NbPtSi (niobium platinum silicide) in F4̄3m, no. 216
functional: DFT (PBE)
electronic density of states near the Fermi level (within about 0.2 eV): 1.319 states/eV per atom
⟨vF⟩: 2.304 10⁵ m/s
shear modulus (VRH average): 28.21 GPa
aggregate Young's modulus Y (VRH): 80.36 GPa
C11: 204.6 GPa
C12: 163.7 GPa

Hf₄TiC₅ (hafnium titanium carbide) in Immm, no. 71, biaxially strained by -1.6% in the (100) plane
functional: DFT (PBEsol)
electronic density of states near the Fermi level (within about 0.2 eV): 0.139 states/eV per atom
total energy per atom referenced to zero strain: 11.71 meV atom⁻¹
mean in-plane normal stress in the tension-positive convention: -9.725 GPa

TaWCSi in R3m
functional: DFT-LDA
electronic density of states near the Fermi level (within about 0.2 eV): 0.735 states/eV per atom
⟨vF⟩: 4.130 10⁵ m/s

InAlO₃ (indium aluminum oxide) in Pm3̄m, no. 221
functional: PBE+rVV10L
electronic density of states near the Fermi level (within about 0.2 eV): 0.271 states/eV per atom

Sc3CoC4 in Immm
functional: DFT (PBE)
electronic density of states near the Fermi level (within about 0.2 eV): 0.386 states/eV per atom

TeCrO₆ in Amm2, no. 38
functional: TPSS
electronic density of states near the Fermi level (within about 0.2 eV): 0.157 states/eV per atom

V-Mo-Zn compound VMoZn₆ in P4/mmm, no. 123, biaxially strained by +2.4% in the (100) plane
functional: DFT (PBE)
electronic density of states near the Fermi level (within about 0.2 eV): 0.325 states/eV per atom

Fe-Mn-Cd-Pb compound FeMnCdPb in P4mm, no. 99, pressure: 4.5 GPa
functional: DFT (PBEsol)
electronic density of states near the Fermi level (within about 0.2 eV): 0.869 states/eV per atom
⟨vF⟩: 2.734 10⁵ m/s
spin polarization ratio near the Fermi energy: -57.09 %
largest local magnetic moment (spin contribution): 3.380 μ_B

SbB₃P₄ in R3m, no. 160, pressure: 3 GPa
functional: BLYP
electronic density of states near the Fermi level (within about 0.2 eV): 0.130 states/eV per atom

HfMoN₂ (hafnium molybdenum nitride) in P3̄m1, no. 164, (101̄0) plane strained biaxially by +1.6%, remaining dimensions unchanged
functional: DFT (PBE)
remark: doubtful: the k-mesh, or the interpolation on it, may be too coarse
electronic density of states near the Fermi level (within about 0.2 eV): 0.288 states/eV per atom
⟨vF⟩: 3.317 10⁵ m/s

In₂O (indium oxide) in Pn3̄m, no. 224
functional: DFT (PBEsol)
electronic density of states near the Fermi level (within about 0.2 eV): 0.523 states/eV per atom

CsTlH₂ (cesium thallium hydride) in R3̄m, no. 166
functional: PBE+SOC
electronic density of states near the Fermi level (within about 0.2 eV): 0.181 states/eV per atom
⟨vF⟩: 6.096 10⁵ m/s

TiTaCN in P4/mmm, on the lattice of TiHfCN
functional: DFT (PBE)
electronic density of states near the Fermi level (within about 0.2 eV): 0.381 states/eV per atom
⟨vF⟩: 7.358 10⁵ m/s
free-carrier plasma energy averaged over all directions: 7.170 eV
in-plane Drude plasma frequency: 7.258 eV
free-carrier plasma energy in the c direction: 6.990 eV
(ρλ)_avg over directions: 7.437 10⁻¹⁶ Ω m²

MnBi in P63/mmc, +2.4% biaxial strain in the (0001) plane, other dimensions held
functional: DFT (PBEsol)
electronic density of states near the Fermi level (within about 0.2 eV): 0.477 states/eV per atom
⟨vF⟩: 5.412 10⁵ m/s
spin polarization ratio near the Fermi energy: 6.83 %
largest local magnetic moment (spin contribution): 3.365 μ_B
mean in-plane normal stress in the tension-positive convention: 3.325 GPa
experiment: unstrained MnBi (low-temperature phase, NiAs type, P63/mmc): ordered moment = 4 μB (for Mn, 10 K, neutron diffraction)

Ni-Cu compound NiCu₂ in I4/mmm, no. 139
functional: DFT (PBEsol)
remark: doubtful
electronic density of states near the Fermi level (within about 0.2 eV): 0.599 states/eV per atom

Hf₂TiN₃ (hafnium titanium nitride) in P3̄m1, no. 164, biaxially strained by -3% in the (0001) plane
functional: vdW-DF-cx
electronic density of states near the Fermi level (within about 0.2 eV): 0.316 states/eV per atom

Ag-Cu-Bi compound Ag₅CuBi₂ in Pmm2, no. 25, same cell size and shape as Ag₅CuSn₂
functional: PW91
electronic density of states near the Fermi level (within about 0.2 eV): 0.271 states/eV per atom

RuCuNi in I4mm
functional: DFT-LDA
electronic density of states near the Fermi level (within about 0.2 eV): 1.212 states/eV per atom
⟨vF⟩: 2.872 10⁵ m/s

Co2Ni2GeSi3 in Pm, on the lattice of Co2Pt2GeSi3
functional: DFT (PBEsol)
electronic density of states near the Fermi level (within about 0.2 eV): 0.391 states/eV per atom

La2Sb in I4/mmm
functional: BLYP
electronic density of states near the Fermi level (within about 0.2 eV): 1.420 states/eV per atom

TiNiCu in I4mm
functional: DFT (PBE)
electronic density of states near the Fermi level (within about 0.2 eV): 0.459 states/eV per atom
⟨vF⟩: 3.617 10⁵ m/s

B2 CuZr, -1.6% [110] uniaxial strain
functional: DFT (PBE)
electronic density of states near the Fermi level (within about 0.2 eV): 1.396 states/eV per atom
⟨vF⟩: 2.916 10⁵ m/s
total energy per atom referenced to zero strain: 3.193 meV atom⁻¹
stress along the uniaxial loading direction (positive for tension): -1.041 GPa

Ta-W-Mo-Ru compound TaWMoRu in F4̄3m, no. 216, biaxially strained by +3% in the (001) plane
functional: DFT (PBEsol)
electronic density of states near the Fermi level (within about 0.2 eV): 0.842 states/eV per atom
⟨vF⟩: 3.555 10⁵ m/s
total energy per atom referenced to zero strain: 40.36 meV atom⁻¹
mean in-plane normal stress in the tension-positive convention: 13.45 GPa

GaVS₂Se₂ in P2/m, no. 10, under +1.8% shear between [010] and [100]
functional: PBE+D3(BJ)
electronic density of states near the Fermi level (within about 0.2 eV): 0.517 states/eV per atom
spin polarization ratio near the Fermi energy: 23.82 %
largest local magnetic moment (spin contribution): 0.467 μ_B
total energy per atom referenced to zero strain: 0.220 meV atom⁻¹
σ_shear: 0.206 GPa

B2 MgAu, biaxially strained by -1.5% in the (111) plane
functional: WC
electronic density of states near the Fermi level (within about 0.2 eV): 0.287 states/eV per atom
⟨vF⟩: 13.36 10⁵ m/s

Pt3S2Se4 in C2/m
functional: r2SCAN+rVV10
electronic density of states near the Fermi level (within about 0.2 eV): 0.119 states/eV per atom

Zr₂Nb₃C₂N₃ in I4mm, no. 107, biaxially strained by +1.5% in the (100) plane
functional: DFT (PBE)
electronic density of states near the Fermi level (within about 0.2 eV): 0.375 states/eV per atom
total energy per atom referenced to zero strain: 7.909 meV atom⁻¹
mean in-plane normal stress in the tension-positive convention: 7.114 GPa

Au-In compound AuIn in P4/mmm, no. 123, uniaxially strained by +3% along [001], zero transverse strain
functional: revPBE+D3(BJ)
electronic density of states near the Fermi level (within about 0.2 eV): 0.296 states/eV per atom
total energy per atom referenced to zero strain: 9.235 meV atom⁻¹
stress along the uniaxial loading direction (positive for tension): 4.448 GPa

RuCoPtSi₆ (ruthenium cobalt platinum silicide) in Imm2, no. 44, biaxially strained by -0.75% in the (100) plane
functional: DFT (PBEsol)
electronic density of states near the Fermi level (within about 0.2 eV): 0.219 states/eV per atom
total energy per atom referenced to zero strain: 1.444 meV atom⁻¹
mean in-plane normal stress in the tension-positive convention: -2.121 GPa

Ag-Mg compound Ag₇Mg in P6̄m2, no. 187
functional: r2SCAN meta-GGA
electronic density of states near the Fermi level (within about 0.2 eV): 0.309 states/eV per atom

B2 CoAl in Pm3̄m, no. 221, +4.5% [111] uniaxial strain
functional: DFT-LDA
electronic density of states near the Fermi level (within about 0.2 eV): 0.431 states/eV per atom
⟨vF⟩: 3.201 10⁵ m/s
total energy per atom referenced to zero strain: 22.92 meV atom⁻¹
stress along the uniaxial loading direction (positive for tension): 13.81 GPa

Fe2SbTe in P-6m2, +1.6% uniaxial strain along [0001]
functional: r2SCAN meta-GGA
electronic density of states near the Fermi level (within about 0.2 eV): 0.936 states/eV per atom
⟨vF⟩: 2.652 10⁵ m/s
spin polarization ratio near the Fermi energy: -40.84 %
largest local magnetic moment (spin contribution): 1.997 μ_B